DFT (r2SCAN) predicts that orthorhombic La2Mg3Cu9 in C222 has an imaginary part of the interband dielectric function at 0.5 eV of 92, an imaginary part of the interband dielectric function at 0.75 eV of 58, an imaginary part of the interband dielectric function at 1 eV of 43, an imaginary part of the interband dielectric function at 1.25 eV of 35, an imaginary part of the interband dielectric function at 1.5 eV of 23 and an imaginary part of the interband dielectric function at 2 eV of 14. DFT (r2SCAN) gives Ca3Pt3Al in Cmcm an imaginary part of the interband dielectric function at 0.5 eV of 74, an imaginary part of the interband dielectric function at 0.75 eV of 50, an imaginary part of the interband dielectric function at 1 eV of 31, an imaginary part of the interband dielectric function at 1.25 eV of 21, an imaginary part of the interband dielectric function at 1.5 eV of 14 and an imaginary part of the interband dielectric function at 2 eV of 6.6. r2SCAN+rVV10 gives monoclinic CdBiSb in C2/m an imaginary part of the interband dielectric function at 0.5 eV of 185, an imaginary part of the interband dielectric function at 0.75 eV of 84, an imaginary part of the interband dielectric function at 1 eV of 41, an imaginary part of the interband dielectric function at 1.25 eV of 34, an imaginary part of the interband dielectric function at 1.5 eV of 26 and an imaginary part of the interband dielectric function at 2 eV of 16. DFT (r2SCAN) gives tetragonal Y3Pd2Zn in P4/mmm an imaginary part of the interband dielectric function at 3 eV of 6.5 and an imaginary part of the interband dielectric function at 5 eV of 9.0. r2SCAN+rVV10 gives Y4Te3Se in Cmmm an imaginary part of the interband dielectric function at 0.5 eV of 25, an imaginary part of the interband dielectric function at 0.75 eV of 30, an imaginary part of the interband dielectric function at 1 eV of 29, an imaginary part of the interband dielectric function at 1.25 eV of 16, an imaginary part of the interband dielectric function at 1.5 eV of 11 and an imaginary part of the interband dielectric function at 2 eV of 6.1. DFT (r2SCAN) gives monoclinic Nb6RuIr5 in C2/m an imaginary part of the interband dielectric function at 3 eV of 27 and an imaginary part of the interband dielectric function at 5 eV of 14. r2SCAN+rVV10 gives HfTeSe in P3m1 an imaginary part of the interband dielectric function at 0.5 eV of 0.00, an imaginary part of the interband dielectric function at 0.75 eV of 0.01, an imaginary part of the interband dielectric function at 1 eV of 2.8, an imaginary part of the interband dielectric function at 1.25 eV of 7.2, an imaginary part of the interband dielectric function at 1.5 eV of 15 and an imaginary part of the interband dielectric function at 2 eV of 17. DFT (r2SCAN) predicts that tetragonal HfCo7 in P4/mmm has an imaginary part of the interband dielectric function at 0.5 eV of 63, an imaginary part of the interband dielectric function at 0.75 eV of 65, an imaginary part of the interband dielectric function at 1 eV of 65, an imaginary part of the interband dielectric function at 1.25 eV of 46, an imaginary part of the interband dielectric function at 1.5 eV of 32 and an imaginary part of the interband dielectric function at 2 eV of 29. DFT (r2SCAN) gives rhombohedral Zr6SnN in R-3 an imaginary part of the interband dielectric function at 3 eV of 15 and an imaginary part of the interband dielectric function at 5 eV of 7.4. DFT (r2SCAN) gives orthorhombic NbCuZnAl in Pmmm an imaginary part of the interband dielectric function at 0.5 eV of 22, an imaginary part of the interband dielectric function at 0.75 eV of 27, an imaginary part of the interband dielectric function at 1 eV of 25, an imaginary part of the interband dielectric function at 1.25 eV of 16, an imaginary part of the interband dielectric function at 1.5 eV of 12 and an imaginary part of the interband dielectric function at 2 eV of 12. DFT (r2SCAN) predicts that tetragonal Ru4Ga3Sn in P4/mmm has an imaginary part of the interband dielectric function at 0.5 eV of 26, an imaginary part of the interband dielectric function at 0.75 eV of 8.0, an imaginary part of the interband dielectric function at 1 eV of 3.8, an imaginary part of the interband dielectric function at 1.25 eV of 2.2, an imaginary part of the interband dielectric function at 1.5 eV of 2.5 and an imaginary part of the interband dielectric function at 2 eV of 7.7. DFT (r2SCAN) predicts that CaScMg2 in P4/mmm has an imaginary part of the interband dielectric function at 0.5 eV of 55, an imaginary part of the interband dielectric function at 0.75 eV of 37, an imaginary part of the interband dielectric function at 1 eV of 20, an imaginary part of the interband dielectric function at 1.25 eV of 17, an imaginary part of the interband dielectric function at 1.5 eV of 12 and an imaginary part of the interband dielectric function at 2 eV of 12.